Simulation summary

| Compound | Space group | System | Method | Remark | Result | experiment |
|---|---|---|---|---|---|---|
| CsKPdBr4 | Pmmm | neutral K vacancy, 28-atom cell | r2SCAN | - | total spin moment ms of the cell 1 Bohr magnetons; largest atomic spin magnetic moment 0.123 Bohr magnetons | - |
| Ti₅Te₂Se₂ (110) | C2/m | film thickness 13.4 Å | PBEsol | - | mean density of states in a window of roughly ±0.2 eV centred on EF 0.949 states/eV per atom | - |
| rutile VO2 | P42/mnm | (100) surface, 6.8 Å film | PET-OMat-S (machine-learned potential) | - | surface energy per unit area 1.04 J/m2 | - |
| Nb₆BiSb | Pm3̄ | neutral Nb on the Bi site, 32-atom simulation cell | r2SCAN | - | mean density of states in a window of roughly ±0.4 eV centred on EF 0.733 states/eV per atom | - |
| TiIrO4 | Cmmm | neutral Ir vacancy, 24-atom cell, from the pure elements | PBE | doubtful: it includes the strain energy of another functional's geometry | defect formation enthalpy ΔHf 2.94 eV | - |
| Cs3RbH4 | Pm-3m | - | PBEsol | - | ⟨ε∞⟩ 3.210 | - |
| cubic SrTiO₃ | - | - | GW (G0W0 from PBE) | - | calculated bandgap energy 3.39 eV | band gap 3.2 eV (bulk) |
| TaNbO₅ | Pm | substitutional W on the Ta site, (001) biaxial strain ε∥ = +2.4% (ordered-cell indexing), 1 of 4 sublattice sites | r2SCAN | doubtful | ΔE_sub 3.33 eV | - |